1. initially bare monoclinic HfO2(-111), then modified (added HF: 1.5 per nm²), recoil ejection of F from the surface, kick along the outward normal to the F atom, which has 1 F-Hf bond to the surface and lies 0.07 Å below the highest atom, 1.31 nm² cell at 0 K, one trajectory after a recoil of 8.014 eV: r2SCAN molecular dynamics peak restoring force on F 2.94 eV/Å, upward shift of the fluorine atom where the force is largest 0.54 Å, angle between the flight direction and the surface normal as the F comes clear 3 °, kinetic energy of F parallel to the surface at the moment of escape 0.01 eV, substrate kinetic energy as the fluorine atom escapes from the surface 0.25 eV, largest displacement of any substrate atom when the fluorine atom breaks free of the surface 0.86 Å
2. non-crystalline In-Zn oxide of metal composition In:Zn = 1:3, In atom (bonded to 5 O; 3.15 Å from the defect) at an O vacancy holding two H (charge +2; as one H on metal and a hydroxyl; the missing O was bonded to 4 Zn; nearest metals Zn at 1.9 Å, Zn at 1.9 Å, Zn at 2.1 Å, Zn at 3.2 Å and Zn at 3.4 Å): HSE06 on r2SCAN geometries (remark: such values missed their lab check, which had only other elements; a learned potential made the glass) ¹¹⁵In nuclear quadrupole coupling constant (C_Q) -242 MHz
3. HCOOH(ads) → HCOO(ads) + H(ads) on acetylacetonate-covered Rh(111) (1.3 ligands/nm²), 1.57 nm² cell, acac: acetylacetonate: rev-vdW-DF2 (remark: this method missed its lab check on clean surfaces' barriers) E_TS − E_IS, with the adsorbed reactant as initial state 0.42 eV, E_a of the reverse step, with the products adsorbed apart as the reference 1.08 eV
4. a-InGaZnO (In:Ga:Zn = 1:3:6), O atom (neighbours Ga at 1.93 Å (which has 4 O), Zn at 1.97 Å (4 O), Zn at 1.99 Å (3 O), In at 2.16 Å (5 O); 2.54 Å from the defect) at an O vacancy (charge +2; the missing O was bonded to 1 Ga and 3 Zn; nearest metals Zn at 2.0 Å, Zn at 2.5 Å, Zn at 2.8 Å, Zn at 2.8 Å and Ga at 3.0 Å), 1 eV broadening, energy scale calibrated to ZnO's measured peak: r2SCAN with half a core hole (remark: not checked against measurements; a learned potential made the glass; includes a lasting rearrangement of the glass) O K-edge absorption cross section at the 1st of 2 peaks 1.39 Mb, cross section at the 2nd of 2 maxima in the O K-edge NEXAFS 0.50 Mb
5. gas-phase formation of BF₃ and HBr from BBrF₂ and HF by protonolysis: transition-state theory with Eckart tunneling on r2SCAN-D4//ωB97X-D3(BJ) (remark: the same calculation in ωB97M-V missed its lab check on rates) log10 of the bimolecular rate constant in cm³/(molecule·s) at 100 °C (high-pressure limit) -16.2, log10 of the bimolecular rate constant in cm³/(molecule·s) at 200 °C (high-pressure limit) -15.5, log10 of the bimolecular rate constant in cm³/(molecule·s) at 300 °C (high-pressure limit) -15.1, log10 of the bimolecular rate constant in cm³/(molecule·s) at 400 °C (high-pressure limit) -14.7
6. 4H-silicon carbide, substitutional vanadium on the Si site adjacent to a vacant Si site, 4H polytype, charge -1, spin 1, on the hexagonal site of Si and the quasi-cubic site of Si, about Cs symmetry, nucleus: Si with 4 C at 1.84 to 1.90 Å, 1.84 Å from the atom with the most spin: r2SCAN on HSE06 geometries site spin magnetisation (Voronoi-cell integration) 0.001 electrons
7. W-for-Co substitution at the coincidence-site-lattice interface of CoSi₂(111) (Si-terminated) and TaN(0001) (WC-type, N-terminated), one solute atom per 0.86 nm², matched at 7:12 surface cells, rotated by 10.9°, TaN strained by -2.2% and -2.2%: RPBE (remark: the same calculation in r2SCAN missed its lab check; an idealized interface, with no sites tried inside the TaN; a lower structure may exist; the clean interface may be only metastable; the conductor would break within itself first; the fracture surfaces are metastable) Rice-Wang change in work of separation per solute atom, solute on the CoSi₂ fracture surface (negative if embrittling) 1.82 eV
8. hexagonal gallium(III) nitride, substitutional Fe on the Ga site adjacent to substitutional In on the Ga site, charge +1, spin 2, about Cs symmetry, nucleus: N with 1 Fe at 1.94 Å and 3 Ga at 1.98 to 1.99 Å, 1.94 Å from the atom with the most spin: r2SCAN on HSE06 geometries C_Q(¹⁴N) 0.67 MHz, site spin magnetisation (Voronoi-cell integration) 0.118 electrons
9. the reaction (Cp)* + O* → cyclo[CCHCHCHCH]* + OH* on Ir(100): rev-vdW-DF2 C–H distance in the transition state, breaking bond 1.71 Å, H–O distance in the transition state, forming bond 1.05 Å, abs(ν_imag) at the TS, rigid slab 101 cm⁻¹, Bader charge on the adsorbate in the transition state (net) -0.80 e, change in forward activation energy on including zero-point energy -0.08 eV
10. non-crystalline Ga-Zn oxide of metal composition Ga:Zn = 2:1, Ga atom (with a share of the trapped electrons; neighbours O at 1.87, 1.89 and 1.97 Å; nearest metal Ga at 2.43 Å; 3.09 Å from the defect) at interstitial H (charge -1; as a hydroxyl; nearest metals Ga at 2.5 Å, Ga at 2.5 Å, Ga at 2.6 Å, Ga at 3.0 Å and Ga at 3.1 Å): HSE06 ΔSCF on r2SCAN geometries (remark: not checked against measurements; a learned potential made the glass; metals trap two of the electrons; includes a lasting rearrangement of the glass; without the cell's charged background, about 0.2 eV higher per unit of positive charge) Ga 2p binding energy relative to the average for gallium in the defect-free film -0.39 eV
11. CoAl [Pm-3m], under a constant hydrostatic pressure of 8 GPa, in shear on (110) along [001], other stresses relaxed, stress and strain counted from the hydrostatic state: RPBE (remark: not checked against measurements) ideal shear strength (ISS) taken as the first peak in true stress 23.6 GPa, shear strain (engineering) at peak stress 28 %
12. hydroxylated β-Ga2O3(010), with 5.8 terminal OH and 5.8 bridging OH per nm², N atom (in C9H17N2Zr; bonded to 2 C and Zr, and to Ga of the surface) of the adsorbed product of the step O-H* + ZrCp(NMe2)3 → O-Zr(C5H5)(NMe2)2* + HNMe2, coverage 0.73 per nm²: r2SCAN on r2SCAN+rVV10 geometries (remark: the product may have lower forms) ground-state partial charge on N from Bader analysis -1.25 e, Bader charge of N with the core hole (hole charge included) -1.19 e, number of electrons gained by the adsorbate on core-hole formation from Bader analysis, which overestimates the charge transfer 0.25